Task: estimate the GGA-PBEsol result for ordered GaP$_{0.375}$Sb$_{0.625}$ (P3m1).
Answer: ΔH$_{f}$ -0.1 eV per atom

Q: What does BLYP give for B$_{7}$N$_{4}$P$_{3}$ (I-4m2) (remark: doubtful: it includes the strain energy of another functional's geometry)?
A: The ΔH$_{f}$ is -0.5 eV per atom.

Q: What does GGA-PBEsol give for Cu$_{2}$GeS$_{2}$Te$_{2}$Zn (C2)?
A: The ΔH$_{f}$ is -0.3 eV per atom.

Task: estimate the GGA-PBEsol result for AlGe$_{2}$Pd$_{7}$ (I4/mmm).
Answer: ΔH$_{f}$ -0.6 eV per atom

Q: What does MACE-MPA-0 (machine-learned potential) give for L12 AuNi$_{3}$?
A: The ΔH$_{f}$ is 0.1 eV per atom.

Task: estimate the HSE result for Cd$_{2}$SrTe$_{4}$Y (Imma) (Imma ordering, 62% unlike pairs) (remark: doubtful: it includes the strain energy of another functional's geometry).
Answer: ΔH$_{f}$ -1.0 eV per atom

Task: estimate the MACE-MPA-0 (machine-learned potential) result for BaBi$_{2}$ (Cmcm).
Answer: ΔH$_{f}$ -0.6 eV per atom

Q: What does GGA-PBEsol give for Co$_{3}$Ga$_{2}$In$_{2}$ (R-3m)?
A: The ΔH$_{f}$ is 0.0 eV per atom.

Task: estimate the HSE result for Au$_{4}$Ca$_{2}$Ga$_{3}$Mg (P-4m2) (remark: doubtful: it includes the strain energy of another functional's geometry).
Answer: ΔH$_{f}$ -0.6 eV per atom

Q: What does GGA-PBEsol give for K$_{2}$NbO$_{6}$Ta (R3m)?
A: The ΔH$_{f}$ is -2.7 eV per atom.

Q: What does SCAN give for nickel germanide (P2$_{1}$3) (remark: doubtful: it includes the strain energy of another functional's geometry)?
A: The ΔH$_{f}$ is -0.2 eV per atom.

Q: What does MACE-MPA-0 (machine-learned potential) give for Ag$_{2}$K$_{2}$S$_{4}$Ti (P1)?
A: The ΔH$_{f}$ is -0.9 eV per atom.